{"formula": "Pb5SnSe6", "sg": "P2/m", "case": "under biaxial strain of -0.8% in the (010) plane", "xc": "DFT (r2SCAN)", "d_max from Sn to its first coordination shell [Å]": 3.036}
{"formula": "ottemannite Sn2S3", "sg": "Pnma", "xc": "rVV10", "d_max from Sn to its first coordination shell [Å]": 3.359}
{"formula": "SnSi2Ge3", "sg": "Imm2", "case": "-2.4% biaxial strain in the (001) plane", "xc": "DFT (PBE)", "d_max from Sn to its first coordination shell [Å]": 2.649, "strain along the (001) plane normal [%]": 1.788}
{"formula": "Sn2SiGeO8", "sg": "Pmmm", "case": "under biaxial strain of +1% in the (001) plane", "xc": "DFT (PBEsol)", "d_max from Sn to its first coordination shell [Å]": 2.074, "strain along the (001) plane normal [%]": -0.367}
{"formula": "SnGe3Se4", "sg": "C2/m", "case": "under biaxial strain of -1% in the (001) plane", "xc": "DFT (r2SCAN)", "d_max from Sn to its first coordination shell [Å]": 2.955, "strain along the (001) plane normal [%]": 0.543}
{"formula": "η-AuSn4", "sg": "Ccce", "case": "under biaxial strain of +1% in the (001) plane", "xc": "DFT (r2SCAN)", "d_max from Sn to its first coordination shell [Å]": 3.085, "strain along the (001) plane normal [%]": -0.925}
{"formula": "SnSiO4", "sg": "C2", "case": "+0.75% strain applied along the [010] axis", "xc": "DFT (PBEsol)", "d_max from Sn to its first coordination shell [Å]": 1.945, "⟨ε⊥⟩ [%]": -0.263}
{"formula": "SnSiGe2", "sg": "Pm", "case": "+1% uniaxial strain along [001]", "xc": "DFT (PBEsol)", "d_max from Sn to its first coordination shell [Å]": 2.659, "⟨ε⊥⟩ [%]": -0.188}